1. hydroxylated α-Al₂O₃(0001) (15.3 bridging OH/nm²), band of the O-H stretch of OH bonded to two Al (the lower in wavenumber of 2 such; 3 modes per cell) at the reacting site before the step O-H* + MoF6 → O-MoF5* + HF, 1.4 nm² cell: rev-vdW-DF2 mean length of the stretching bonds 0.972 Å
2. Q³ α-cristobalite SiO₂(101) surface (4.9 SiOH nm⁻²), band of the O-H stretch of hydrogen-bonded OH bonded to Si (the lower in wavenumber of 2 such; one mode per cell) at the reacting site after the step O-H* + Mo(NtBu)2(NMe2)2 → O-Mo(NtBu)2(NMe2)* + HNMe2, 1.6 nm² cell: r2SCAN+rVV10 (remark: the product may have lower forms) mean length of the stretching bonds 0.996 Å, Cartesian force constant between the bond's two atoms (along the bond) 33.5 eV/Å², hydrogen-bond length from H to N 1.78 Å
3. Si(001)-2×1 with adsorbed H on all spectator sites, band of the Ge-Si stretch of SiH3 bonded to Ge (one mode per cell) at the reacting site after the step SiH4(g) → SiH3* + H* (at the two atoms of one dimer (bare Ge and bare Ge)), 2.4 nm² cell: rev-vdW-DF2 (remark: the product may have lower forms) mean length of the stretching bonds 2.386 Å
4. 2×1-reconstructed (100) face of germanium with each row consisting of identically oriented OH–Ge–Ge–H dimers, band of the Ge-H stretch of GeH bonded to three Ge (3 modes per cell) at the reacting site after the step O-H* + HfCl4 → O-HfCl3* + HCl, 1.3 nm² cell: r2SCAN+rVV10 (remark: the product may have lower forms) mean length of the stretching bonds 1.534 Å, Cartesian force constant between the bond's two atoms (along the bond) 15.7 eV/Å²
5. β-Si₃N₄(0001) (NH₂: 6.0 nm⁻², NH: 6.0 nm⁻²), band of the C-H stretch of CH3 bonded to N (the highest in wavenumber of 3 such; one mode per cell) at the reacting site after the step N-H* + HfCp(NMe2)3 → N-Hf(C5H5)(NMe2)2* + HNMe2, 1.5 nm² cell: r2SCAN+rVV10 (remark: the product may have lower forms) mean length of the stretching bonds 1.087 Å, Cartesian force constant between the bond's two atoms (along the bond) 31.2 eV/Å²
6. hydroxylated monoclinic HfO2(-111), with 2.3 terminal OH and 2.3 bridging OH per nm², band of the Hf-O stretch of OH bonded to Hf (one mode per cell) at the reacting site before the step O-H* + Hf(OMe)4 → O-Hf(OMe)3* + MeOH, 1.3 nm² cell: PBEsol mean length of the stretching bonds 2.049 Å